Computed values

The band of the symmetric Ge-H stretch of GeH3 bonded to Ge (one mode per cell) at the reacting site after the step Ge2H6(g) → Ge2H5* + H* (at the two atoms of one dimer (bare Ge and bare Ge)) on (001) face of silicon (2×1 structure, rest of the surface covered with H) (2.4 nm² cell) was studied in rev-vdW-DF2 (remark: the product may have lower forms), where its vibrational frequency in the harmonic approximation equals 2040 1/cm.
The band of the Hf-O stretch of O bonded to Hf and La (mixed with the Si-O stretch of OH bonded to Hf and Si; one mode per cell) at the reacting site after the step La-O-H* + HfCl4 → La-O-HfCl3* + HCl (earlier: LaCp3 binds at O-H and loses Cp as CpH, then H2O replaces the grafted group's Cp with OH, releasing CpH (twice)) on α-cristobalite SiO2(101) slab bearing 4.9 single silanols (≡Si-OH) per square nanometer of surface (1.6 nm² cell) was studied in rev-vdW-DF2 (remark: such values missed their lab check in r2SCAN+rVV10; the product may have lower forms), where its vibrational frequency in the harmonic approximation equals 780 1/cm.
The band of the wag of CH2 bonded to two C (mixed with the bend of CH bonded to two C and Ru; C-C stretch of CH bonded to two C and Ru; one mode per cell) at the reacting site after the step O-H* + Ru(EtCp)(dmpd) → O-Ru(EtCp)* + Hdmpd (dmpd = 2,4-dimethylpentadienyl) on hydroxylated monoclinic HfO2(-111), with 2.3 terminal OH and 2.3 bridging OH per nm² (1.3 nm² cell) was studied in rev-vdW-DF2 (remark: such values missed their lab check in r2SCAN+rVV10; the product may have lower forms), where its vibrational frequency in the harmonic approximation equals 1303 1/cm.
The band of the O-H stretch of OH bonded to two Zn (one mode per cell) at the reacting site before the step O-H* + HfCl4 → O-HfCl3* + HCl on amorphous InGaZnO4 with 6.9 OH per nm² (1.2 nm² cell) was studied in r2SCAN+rVV10 (remark: such values missed their lab check in r2SCAN+rVV10; one small patch, and a learned potential made the glass), where its vibrational frequency in the harmonic approximation equals 3762 1/cm, its band position with Morse anharmonic correction equals 3573 1/cm and its ω_harm (D in place of H) equals 2739 1/cm.
Mn on Ga's site next to S on N's site in wurtzite GaN [P63mc] (charge 0, Cs symmetry, local vibrational mode: the highest of 3, in a phonon gap) was studied in RPBE at r2SCAN's lattice (remark: its lab check passed, but had no case like this), where its vibrational frequency in the harmonic approximation equals 405 1/cm.
Within r2SCAN+rVV10, the band of the C-C stretch of CH3 bonded to C (mixed with the rock of CH3 bonded to C; skeletal bend at S bonded to C and three W; one mode per cell) at the reacting site after the step EtSH → SEt* + H* (EtSH dissociates at a bond to H) on clean (110) surface of tungsten (1.1 nm² cell) (remark: such values missed their lab check in r2SCAN+rVV10; the product may have lower forms) is found to have a vibrational frequency in the harmonic approximation of 1060 1/cm and an ω_harm (D in place of H) of 902 1/cm.
The band of the O-H stretch of weakly hydrogen-bonded OH bonded to Si (3 modes per cell) at the reacting site after the step O-H* + HfCl4 → O-HfCl3* + HCl on OH-terminated 4H-SiC(0001) (one OH per surface Si atom) (1.0 nm² cell) was studied in r2SCAN+rVV10 (remark: an idealized termination; the product may have lower forms), where its ω_harm (intensity-weighted mean) equals 3689 1/cm and its ω_harm (D in place of H) equals 2685 1/cm.
Within r2SCAN+rVV10, a loss peak (mostly the C-O stretch of CO bonded to Ru) in the infrared difference spectrum (after less before, reacting groups only, field normal to the surface, 20 cm-1 line width) of the step W(CO)5* → W(CO)4* + CO* (earlier: W(CO)6 dissociates at its bond to CO) on clean (0001) surface of ruthenium (1.0 nm² cell) (remark: such values missed their lab check in r2SCAN+rVV10; the product may have lower forms) is found to have a vibrational frequency in the harmonic approximation of 2007 1/cm.
Within HSE06 at r2SCAN's lattice, a pair made of In-site Zn and O-site N (Zn_In–N_O) in bixbyite indium sesquioxide [Ia-3] (charge +2, C1 symmetry, local vibrational mode: the only one, mainly a stretch of O-N) (remark: its lab check passed, but had no case like this) is found to have a vibrational frequency in the harmonic approximation of 1502 1/cm.
A pair made of an O interstitial and a F interstitial (O_i–F_i) in Ge (germanium) (at the measured lattice, charge +1, Cs symmetry, local vibrational mode: the highest of 4, an asymmetric Ge-O-Ge stretch) was studied in hybrid DFT (HSE06), where its harmonic vibrational frequency (64-site supercell, single k-point) equals 782 1/cm.
A pair made of an O vacancy defect and La-site Si (Vac_O–Si_La) in A-type lanthanum(III) oxide (charge +3, at a 4-fold site of O, 6-fold site of O and a 4-fold site of O, C1 symmetry, local vibrational mode: the 3rd highest of 4, mainly a stretch of O-Si) was studied in PBEsol at r2SCAN's lattice (remark: its lab check passed, but had no case like this), where its vibrational frequency in the harmonic approximation equals 757 1/cm.
The band of the antisymmetric deformation of CH3 bonded to N (mixed with the antisymmetric deformation of CH3 bonded to Si; the lower in wavenumber of 2 such; 2 modes per cell) at the reacting site after the step SiMe3(NMe2) → SiMe3* + NMe2* on clean (111) surface of silver (1.2 nm² cell) was studied in DFT-PBEsol (remark: such values missed their lab check in r2SCAN+rVV10; the product may have lower forms), where its ω_harm (intensity-weighted mean) equals 1352 1/cm.
Within DFT-PBEsol, the band of the N-H stretch of weakly hydrogen-bonded NH bonded to Ru and Si (one mode per cell) at the reacting site after the step N-H* + RuCp2 → N-Ru(C5H5)* + CpH on β-phase Si3N4 (0001) surface with areal densities of 6.0 NH2/nm² and 6.0 NH/nm² (1.5 nm² cell) (remark: such values missed their lab check in r2SCAN+rVV10; the product may have lower forms) is found to have a vibrational frequency in the harmonic approximation of 3432 1/cm.
A pair made of an O self-interstitial and Al-site Y (O_i–Y_Al) in alpha-aluminium oxide (charge +1, C1 symmetry, local vibrational mode: the only one, mainly a stretch of O-O) was studied in RPBE at r2SCAN's lattice (remark: its lab check passed, but had no case like this), where its vibrational frequency in the harmonic approximation equals 1084 1/cm.
The band of the Al-Cl stretch of Cl bonded to Al and Mo (the higher in wavenumber of 2 such; 2 modes per cell) at the reacting site after the step MoCl4* → MoCl3* + Cl* (earlier: MoCl5 dissociates at its bond to Cl) on clean (111) surface of aluminum (1.1 nm² cell) was studied in rev-vdW-DF2 (remark: such values missed their lab check in r2SCAN+rVV10; the product may have lower forms), where its ω_harm (intensity-weighted mean) equals 424 1/cm.
The band of the C-C stretch of CH bonded to two C and Pt (mixed with the bend of CH bonded to two C and Pt; the higher in wavenumber of 2 such; one mode per cell) at the reacting site after the step Pt(MeCp)Me3 → C9H15Pt* + H* (Pt(MeCp)Me3 dissociates at a C-H bond of the ring's methyl) on Ir(111), with a quarter layer of O in fcc hollows (2×2) (1.0 nm² cell) was studied in rev-vdW-DF2 (remark: such values missed their lab check in r2SCAN+rVV10; the product may have lower forms), where its vibrational frequency in the harmonic approximation equals 1458 1/cm.